Compound & Space group & Method & Result \\
\hline
Li$_{2}$HfSe$_{2}$S & #71 & r2SCAN & principal component of the electric field gradient at the lithium site -0.068 ×10²¹ V/m²; Li quadrupolar asymmetry parameter η$_{Q}$ 0.34; Li quadrupolar coupling constant C$_{Q}$ (absolute value) 0.066 MHz; highest-frequency Li NQR line 0.033 MHz; principal component of the electric field gradient at the hafnium site 8.79 ×10²¹ V/m²; Hf quadrupolar asymmetry parameter η$_{Q}$ 0.47 \\
Li$_{4}$Au$_{2}$InAl & #115 & r2SCAN & DOS at the Fermi level 0.29 per eV per atom \\
Hf$_{2}$PtZn & #123 & r2SCAN & hyperbolic window width 0.00 eV; average imaginary part of the interband relative permittivity (800–2500 nm) 31 \\
Rb$_{2}$Cr$_{3}$MoF$_{12}$ & #12 & HSE06 & calculated E$_{g}$ (one spin channel) 4.22 eV \\
K14Cd9Tl21 & P-62m & r2SCAN & avg. Bader charge (K) 0.74 e; avg. Bader charge (Cd) -0.10 e; avg. Bader charge (Tl) -0.45 e \\
La$_{2}$YC$_{6}$ & #12 & r2SCAN & real part ε$_{1}$ of the complex permittivity for 633 nm light -5.6; imaginary part of the dielectric constant at a wavelength of 633 nm 1.2 \\
C$_{12}$H$_{26}$Cl$_{2}$N$_{6}$O$_{12}$Pd & #2 & r²SCAN+rVV10 & nearest-neighbour N–H distance 1.02 Å; nearest-neighbour H–C distance 1.09 Å; nearest-neighbour N–O distance 1.22 Å; nearest-neighbour O–Cl distance 1.44 Å; shortest C–C bond length 1.51 Å; nearest-neighbour N–Pd distance 2.04 Å \\
C6H7ClIN & Pca21 & r²SCAN+rVV10 & distance to the convex hull 182 meV per atom; cohesive energy 4.53 eV/atom; theoretical density 1.99 g cm⁻³; spin-orbit-corrected formation energy per atom -0.141 eV/atom \\